perovskite-type SrHfO₃ with 2 Sr replaced by K and 1 O removed, per 8 formula units, most stable of the arrangements considered, mechanically free, symmetry Pm, pseudocubic a, b, c from shortest to longest by PBEsol on r²SCAN+rVV10 geometries (remark: this method missed its lab check) => high-frequency dielectric constant along a 4.31, ε_∞ along b 4.35, optical permittivity ε_∞ along c 4.28
titanium disilicide (Cmcm), C49 structure with a < c < b, shear stress on (010) along [100] only, all other components zero by r²SCAN (remark: past the first instability in r2SCAN) => minimum acoustic wave modulus ρv_min² (21% shear strain) -17.0 GPa
β-Si₃N₄(0001) covered with NH₂ (6.0 nm⁻²) and NH (6.0 nm⁻²), band of the bend of NH bonded to two Si (mixed with the torsion of NH2 bonded to Si; the lower in wavenumber of 2 such; one mode per cell) at the reacting site after the step N-H* + HfCl4 → N-HfCl3* + HCl, cell area 1.5 nm² by PBEsol (remark: not checked against measurements; the product may have lower forms; rough, from few k-points) => in-plane IR intensity per cell (x + y) 19 km/mol
transition state of the gas-phase ligand exchange SiH2(OCH3)2 + SiH4 → SiH3OCH3 + SiH3OCH3, via the spin-singlet route by ωB97X-D3(BJ) => forming Si–O bond length 1.87 Å, Mayer bond order of the developing silicon–oxygen bond 0.57
unsupported (100) nanosheet comprising 8 cationic layers of t-Hf₀.₅Zr₀.₅O₂ (P42/nmc), indexed with a = 3.6 Å, b = 3.6 Å, c = 5.2 Å, alternating Hf/Zr layers, coverage of 3 NH₃ per 37 Å² surface cell on each side by PBEsol on r²SCAN+rVV10 geometries (remark: not checked against measurements; the bare film is only metastable) => average adsorption energy E_ads per NH₃ molecule, referenced to the clean slab (negative if favourable) -1.026 eV
(2×1)-reconstructed Si₀.₅Ge₀.₅(100) with each dimer atom capped by a single H, In atom (in Cl3In; bonded to 3 Cl, and to Ge of the surface) of reacted InCl3 (inserted into a surface Ge-Si bond), adsorption density 0.82 nm⁻² by PBEsol ΔSCF on r²SCAN+rVV10 geometries (remark: not checked against measurements; one random arrangement of the alloy; other products may be lower) => In 3d5/2 chemical shift referenced to the indium atom bonded to 3 Cl in the free InCl₃ molecule -3.72 eV
freestanding anatase (I41/amd) TiO₂ (101) slab with 6 cation layers, 2×1 surface cell, unpassivated surfaces, 2 N_O and 1 V_O per 39 Å² supercell, dopants in the next-to-outermost cation layer by r²SCAN on r²SCAN+rVV10 geometries (remark: the same calculation in r2SCAN+rVV10 missed its lab check) => segregation energy relative to dopants at the film center (negative when segregation is favored) 0.006 eV per N
O vacancy with added NH near the interface of SiO2 on the polar faces of 4H-SiC (model 3), a-SiO₂, 0.8 Å from interface 1 with the Si-terminated (0001) face of 4H-SiC by HSE06 (remark: one site in one model; one charge is only metastable; the passivant doesn't stay bonded at the defect; this method missed its lab check) => trap energy E_T − E_V for the 0/-2 transition, with E_V of 4H-SiC 3.46 eV
alpha-alumina (R-3c), Taᵢ, charge 0, spin 1/2, about C1 symmetry, nucleus: Al with 5 O at 1.84 to 2.09 Å, 2.58 Å from the atom with the most spin by HSE06 (remark: the isotropic part lacks core polarization) => isotropic component of the aluminum-27 hyperfine interaction -86.8 MHz, axial part b of the aluminum-27 hyperfine interaction (A∥ = A_iso + 2b) -1.46 MHz
bare β-Ga2O3(010), surface O atom (bonded to Ga, and to Hf of the adsorbate; 0.8 Å above the adsorbate-free surface's top heavy atom) beside the adsorbed product of the step Hf(NMe2)4 → Hf(NMe2)3* + NMe2*, coverage 0.73 per nm² by r²SCAN on r²SCAN+rVV10 geometries (remark: the surface is metastable, as it has a lower form; the product may have lower forms) => Bader charge on O in the ground state -1.25 e, final-state Bader charge of O, including the core-hole charge -0.74 e
zinc-blende gallium phosphide, Vac_P–N_P pair, charge -1, atom: P with 4 Ga at 2.34 to 2.44 Å, 3.8 Å from the defect by r²SCAN => ground-state Bader charge of P -0.81 e, change in P Bader charge relative to the perfect crystal -0.01 e
interstitial In near the interface in model 2 of a-SiO₂ on a-InGaZnO₄, 3.7 Å from interface 2 in a-SiO₂, bonded to 4 O for q = +3 and to 1 O for q = +1 by HSE06 (remark: one site in one model; includes a wider rearrangement of the stack; not converged with the cell's size; an unsure charge correction; this method missed its lab check) => trap energy E_T − E_V for the +3/+1 transition, with respect to the a-InGaZnO₄ valence band 2.62 eV, E_CBM(a-InGaZnO₄) − ε(+3/+1) 0.00 eV, trap energy E_T − E_V for the +3/+1 transition, with respect to the a-SiO₂ valence band 3.55 eV, E_CBM(a-SiO₂) − ε(+3/+1) 3.92 eV
α-tellurium dioxide, Ag_Te, Δμ_i = 0 for all elements, relative to the elemental phases by HSE06 (remark: not checked against measurements) => defect formation enthalpy with the Fermi energy at midgap 2.60 eV, stable charge state q at midgap E_F -3 e, formation energy at the VBM for charge state +1 3.42 eV, formation energy at the VBM for charge state -2 6.99 eV, formation energy at the VBM for charge state -3 8.90 eV
hydroxyl-covered monoclinic HfO₂(-111) with OH densities of 2.3 nm⁻² (terminal) and 2.3 nm⁻² (bridging), surface Hf atom (bonded to 6 O, and to O of the adsorbate; 1.6 Å below the adsorbate-free surface's top heavy atom; one of 2 alike) beside the adsorbed product of the step O-Ti(OiPr)3* + H2O → O-Ti(OH)(OiPr)2* + iPrOH (earlier: Ti(OiPr)4 binds at O-H and loses OiPr as iPrOH), adsorption density 0.76 nm⁻² by r²SCAN+rVV10 (remark: the product may have lower forms) => minimum Hf–O bond length 2.02 Å, largest bonded Hf–O distance 2.23 Å, Hf(surface)-O(adsorbate) bond distance 2.15 Å
Pca2₁ HfO₂ with Sc on 3.12% and V on 3.12% of the cation sites, no applied stress, one quasirandom Hf₃₀ScVO₆₄ supercell, lowest-energy route found for polarity inversion of 32 f.u., path unconstrained by r²SCAN (remark: not checked against measurements) => polarization reversal barrier 50.2 meV per formula unit
pristine iridium (111) substrate, C atom (bonded to 3 H and C; one of 8 alike) of intact adsorbed Ti(OiPr)4, adsorption density 0.63 nm⁻² by PBEsol ΔSCF on r²SCAN+rVV10 geometries (remark: its lab check passed, but had no case like this) => BE(C 1s) relative to the Fermi edge with single-line experimental calibration 284.65 eV
SiH₂I₂* → SiHI₂* + H* step on Si-terminated t-WSi₂(112) at a CO precoverage of 9.6 nm⁻², surface cell area 1.24 nm² by r²SCAN+rVV10//rev-vdW-DF2 (remark: the same calculation in rev-vdW-DF2 missed its lab check on clean surfaces' barriers; the layer has a lower arrangement that the search missed; the surface itself rearranges; counts from the reactant's rearranged layer; the search may have missed a lower arrangement of the layer; may include a further rebuilding of the surface; the layer is metastable; only an estimate, as no saddle converged; the top lies below the separated reactants or products) => apparent activation barrier, referenced to the gas-phase reactant 0.83 eV
amorphous gallium-zinc oxide (2:1 Ga:Zn), Ga atom (bonded to 5 O; 3.42 Å from the defect) at an O vacancy holding two H (charge 0; as two H on metals; the missing O was bonded to 2 Ga and 2 Zn; nearest metals Ga at 2.2 Å, Ga at 2.4 Å, Zn at 2.5 Å, Zn at 2.6 Å and Ga at 3.6 Å) by r²SCAN (remark: not checked against measurements; a learned potential made the glass; with the core hole its sign may differ) => Ga 1s XPS binding energy shift (initial-state approximation) referenced to the mean of all Ga sites in the defect-free film 0.09 eV, initial-state contribution to the Ga 1s binding energy shift, referenced to the same atom with no defect present 0.02 eV
the product complex of the gas-phase silylation Ti(CH3CH(CH3)O)4 + SiH4 → Ti(CH3CH(CH3)O)3(SiH3) + CH3CH(CH3)OH, singlet by ωB97X-D3(BJ) => entropy minus the summed entropies of the isolated reactants, all at 1 bar and 298 K -135.8 J/(mol K), sum of Hirshfeld atomic charges Σq over the fragment from reactant 1 0.02 e
zinc-blende gallium arsenide (F-43m), Te_As–Ga_As pair, charge 0, spin 1/2, about Cs symmetry, nucleus: Ga with 1 Ga at 2.39 Å, 2 As at 2.44 Å and 1 Te at 2.77 Å, 2.39 Å from the atom with the most spin by DD-PBE0 on HSE06 geometries => Voronoi atomic spin population ρ 0.042 electrons
the gas-phase protolysis TiBr4 + CH3SH → Ti(CH3S)Br3 + HBr by ωB97X-D3(BJ) => reaction entropy ΔS_r (298 K, 1 bar) 3.3 J/(mol K), zero-point energy difference (products minus reactants) -5.3 kJ mol⁻¹
Mo₅Si₃-on-Mo₅Si₃(110) thermal ALD (Si-terminated starting surface, MoO₂Br₂ pulse then SiH₄ pulse), doses: 10 Pa for 2 s then 100 Pa for 10 s, with 5 s purges by a mean-field microkinetic model on RPBE//rev-vdW-DF2 (worse than guessing on published processes) (remark: this model missed its lab check; some by-products' volatility is assumed; saturation is unsure, as dense layers rebuild the surface; no growth of Mo5Si3, with solid SiO2 favoured; that may be false, as this functional puts deposition too far uphill) => net GPC (Mo, 400 °C) 0.021 atoms/nm², net GPC (Si, 400 °C) 0.042 atoms/nm²
one H atom on free-standing monolayer 1H-WSe2 with two Se vacancies, one in each face and as close as they can be by RPBE-D3(0) on r²SCAN+rVV10 geometries (remark: r2SCAN+rVV10 missed the one such barrier measured; only between two bound sites, not for getting free; partly strain, at r2SCAN+rVV10's lattice constant) => barrier to cross the sheet from the site where it first adsorbs 0.55 eV
*CH₃CH₂I → *C₂H₅ + *I on CO*-precovered Ru(0001), 9.8 CO* nm⁻², surface cell area 1.02 nm² by rev-vdW-DF2 => C–I distance in the transition state, breaking bond 3.28 Å, magnitude of the imaginary frequency at the transition state in the rigid-slab approximation 34 cm^-1, transition-state net Bader charge of the adsorbate 0.38 e, zero-point energy correction to the forward activation energy -0.06 eV